First-principles data

With r²SCAN+rVV10, we obtain for C12H36Br8N6O2Pd3 (P-1) a splitting of the top two valence bands of 0.01 eV.
With r²SCAN+rVV10, we obtain for Pb2O(OH)I (C2/m) a splitting of the top two valence bands of 0.04 eV.
Calculations on triclinic C8H16N6O6S2 (P-1) with r²SCAN+rVV10 yield a splitting of the top two valence bands of 0.01 eV.
Calculations on C2H8NCl (P21/m) with r²SCAN+rVV10 yield a splitting of the top two valence bands of 0.00 eV.
With r²SCAN+rVV10, we obtain for rhombohedral ZrP2S6 (R3) a splitting of the top two valence bands of 0.30 eV.
With r²SCAN+rVV10, we obtain for trigonal CsRbTeSe (P3m1) a splitting of the top two valence bands of 0.00 eV.
Calculations on CsTlSc2Br8 (R-3) with r²SCAN+rVV10 yield a splitting of the top two valence bands of 0.30 eV.
With DFT-r2SCAN, we obtain for K3La(PO4)2 (P21/m) a splitting of the top two valence bands of 0.00 eV.
Calculations on C22H20N2O18U2 (P-1) with r²SCAN+rVV10 yield a splitting of the top two valence bands of 0.06 eV.
Calculations on rhombohedral Na4BaBi2 (R-3m) with r²SCAN+rVV10 yield a splitting of the top two valence bands of 0.00 eV.
With DFT-r2SCAN, we obtain for cubic Ag3AuSeS (I213) a splitting of the top two valence bands of 0.00 eV.
Calculations on monoclinic Li2In2TeSe3 (C2) with r²SCAN+rVV10 yield a splitting of the top two valence bands of 0.10 eV.
Calculations on Li3Tb2YS6 (C2/m) with DFT-r2SCAN yield a splitting of the top two valence bands of 0.08 eV.
With DFT-r2SCAN, we obtain for tetragonal SrMg3TiN4 (I41/a) a splitting of the top two valence bands of 0.00 eV.
Calculations on triclinic CeAg2ZnF8 (P-1) with DFT-r2SCAN yield a splitting of the top two valence bands of 0.00 eV.
With r²SCAN+rVV10, we obtain for orthorhombic KLiThS3 (Cmcm) a splitting of the top two valence bands of 0.00 eV.